Simulation summary

We ran HSE06 on C substituting for Si (7-fold site) in Fe3Al2Si3 (P-1) (16.7% C) and found that its lattice parameter a is 4.451 Å, its lattice parameter b is 6.259 Å, its unit-cell edge length c is 7.268 Å, its avg. dopant–NN distance (7 neighbors) is 2.255 Å and its volume change per atom is -3.370 %.

We ran r2SCAN on $\mathrm{Ta_{Nb}}$ (3-fold site) in LiBa$_5$Nb$_4$O$_{15}$ (R$\bar{3}$m) (1 in 4) and found that its lattice parameter a is 5.803 Å, its unit-cell edge length c is 35.76 Å, its avg. dopant–NN distance (3 neighbors) is 1.892 Å and its volume change per atom is -0.014 %.

We ran r2SCAN on $\mathrm{Bi_{As}}$ in cubic boron arsenide (1 in 27) and found that its lattice parameter a is 4.812 Å, its avg. dopant–NN distance (4 neighbors) is 2.254 Å and its volume change per atom is 1.631 %.

We ran r2SCAN on ScInGa$_2$N$_4$ (C2/m) and found that its lattice parameter a is 10.31 Å, its lattice parameter b is 3.134 Å, its unit-cell edge length c is 5.372 Å, its volumetric mass density is 6.902 g/cm³, its mean nearest-neighbour distance is 2.160 Å and its lattice angle β of the conventional cell is 100.0 °.